First-principles data

Si0.5Ge0.5(100)-(2×1), with one H on each dimer atom, then modified (H replaced by Cl: 1.6 per nm²), recoil ejection of Cl from the surface, kick along the outward normal to the Cl atom, which has 1 Cl-Si bond to the surface and is outermost, 1.22 nm² cell at 0 K, one trajectory after a recoil of 4.993 eV / r2SCAN molecular dynamics / normal kinetic energy of the Cl atom at 10.19 fs 4.09 eV / normal kinetic energy of the Cl atom at 22.5 fs 2.80 eV / normal kinetic energy of the Cl atom at 35.7 fs 1.87 eV / normal kinetic energy of the Cl atom at 53.3 fs 1.12 eV / normal kinetic energy of the Cl atom at 77.5 fs 0.74 eV
clean Al(111) + 10.9 Cl/nm², recoil ejection of Cl from the surface, PKA: outermost Cl with 1 Cl–Al bond to the surface, E_PKA = 6.867 eV, direction: outward normal, cell: 0.83 nm², temperature: 0 K, one trajectory / r2SCAN molecular dynamics / normal kinetic energy of the Cl atom at 8.89 fs 5.77 eV / normal kinetic energy of the Cl atom at 19.15 fs 4.21 eV / normal kinetic energy of the Cl atom at 29.11 fs 3.11 eV / normal kinetic energy of the Cl atom at 43.26 fs 2.12 eV / normal kinetic energy of the Cl atom at 60.02 fs 1.57 eV / normal kinetic energy of the Cl atom at 79.07 fs 1.26 eV
GaN (0001) bearing three Cl atoms for each four Ga atoms of the top layer, recoil ejection of Cl from the surface, PKA: outermost Cl with 1 Cl–Ga bond to the surface, E_PKA = 4.642 eV, direction: outward normal, cell: 1.05 nm², temperature: 0 K, one trajectory / r2SCAN molecular dynamics / normal kinetic energy of the Cl atom at 10.46 fs 3.78 eV / normal kinetic energy of the Cl atom at 23.32 fs 2.59 eV / normal kinetic energy of the Cl atom at 38.99 fs 1.71 eV / normal kinetic energy of the Cl atom at 55.83 fs 1.17 eV / normal kinetic energy of the Cl atom at 75.48 fs 0.94 eV
initially bare α-Al2O3(0001), then modified (added HCl: 0.7 per nm²), recoil ejection of Cl from the surface, PKA: outermost Cl with 1 Cl–Al bond to the surface, E_PKA = 6.718 eV, direction: outward normal, cell: 1.37 nm², temperature: 0 K, one trajectory / r2SCAN molecular dynamics / normal kinetic energy of the Cl atom at 8.79 fs 5.75 eV / normal kinetic energy of the Cl atom at 19.29 fs 4.35 eV / normal kinetic energy of the Cl atom at 29.79 fs 3.37 eV / normal kinetic energy of the Cl atom at 41.79 fs 2.64 eV / normal kinetic energy of the Cl atom at 55.29 fs 2.14 eV